According to CCSD(T)//PBE0-D3(BJ), the gas-phase reaction In(nPr)3 → InH(nPr)2 + propene (remark: not checked against measurements) has a molar enthalpy of reaction, Δ_rH_m, at 298 K of 92.4 kJ mol⁻¹.

At the optB88-vdW//PBE0-D3(BJ) level, the gas-phase reaction MoO2 → MoO + O (remark: not checked against measurements) shows a 298 K enthalpy of reaction of 691.6 kJ mol⁻¹.